{"compound": "CsZn2BO3Cl2", "space_group": "#155", "method": "RS-DDH", "calculated band-gap energy [eV]": 7.74}
{"compound": "F", "space_group": "#69", "system": "at 1 GPa", "method": "rVV10", "remark": "doubtful: two programs disagree under rVV10", "calculated band-gap energy [eV]": 1.83}
{"compound": "Cs2NaGaF6", "space_group": "#225", "method": "GAM", "calculated band-gap energy [eV]": 5.85}
{"compound": "SrSc3Zn2", "space_group": "#123", "method": "LDA (VWN)", "calculated band-gap energy [eV]": 0.00}
{"compound": "In3Al2AsSb4", "space_group": "#160", "system": "at 2 GPa", "method": "GGA-PBEsol", "calculated band-gap energy [eV]": 0.00}
{"compound": "COTe", "space_group": "#160", "method": "r2SCAN+D3(BJ)", "calculated band-gap energy [eV]": 3.03}
{"compound": "Ba2SeTe", "space_group": "#123", "method": "vdW-DF2", "calculated band-gap energy [eV]": 1.84}
{"compound": "BeZnTe2", "space_group": "P-4m2", "method": "DSH", "calculated band-gap energy [eV]": 2.82}
{"compound": "Ti4InSiN2", "space_group": "#187", "method": "mBEEF", "calculated band-gap energy [eV]": 0.00}
{"compound": "CdZn3Te2S2", "space_group": "#38", "method": "mTASK", "calculated band-gap energy [eV]": 2.02}
{"compound": "Cu2Al2S3Te", "space_group": "#5", "system": "+2.25% biaxial strain in the (100) plane", "method": "DSH", "calculated band-gap energy [eV]": 2.85}
{"compound": "BaCaAuAs", "space_group": "#216", "system": "on the lattice of BaCaAuSb", "method": "PBEsol+D3", "calculated band-gap energy [eV]": 0.43}
{"compound": "ZnO", "space_group": "#131", "method": "r2SCAN+SOC", "calculated band-gap energy [eV]": 0.00, "experimental value": "ZnO (hexagonal): band gap = 3.2 eV (300 K, direct)"}
{"compound": "IrPt2Al2", "space_group": "P-3m1", "system": "at 5 GPa", "method": "r²SCAN", "calculated band-gap energy [eV]": 0.00}
{"compound": "P2Se3", "space_group": "#11", "method": "LDA", "remark": "doubtful: the gap is so narrow that the bands may be crossed or inverted", "calculated band-gap energy [eV]": 0.07}
{"compound": "Ca2PdNiZn", "space_group": "#44", "method": "HSE12s", "calculated band-gap energy [eV]": 0.00}
{"compound": "Hg2Te2Se3S", "space_group": "#8", "method": "r2SCAN+D4", "calculated band-gap energy [eV]": 0.65}
{"compound": "SiGe8C", "space_group": "R3m", "method": "HISS", "calculated band-gap energy [eV]": 0.00}
{"compound": "B3As2Sb", "space_group": "I-4m2", "system": "+2.25% shear strain between [001] and [110]", "method": "GGA-PBEsol", "calculated band-gap energy [eV]": 0.69}
{"compound": "NaSr2InI6", "space_group": "#146", "method": "GAM", "calculated band-gap energy [eV]": 3.08}
{"compound": "Ag2HgBr2I2", "space_group": "#1", "system": "+1.5% biaxial strain in the (010) plane", "method": "revM11", "calculated band-gap energy [eV]": 6.69}
{"compound": "BaCa2LaIr", "space_group": "#123", "method": "HSE", "calculated band-gap energy [eV]": 0.00}
{"compound": "HgZn3SeTe3", "space_group": "#25", "method": "r2SCAN+D3(BJ)-ATM", "calculated band-gap energy [eV]": 0.84}
{"compound": "ScMoC2", "space_group": "#194", "method": "HSE", "calculated band-gap energy [eV]": 0.00}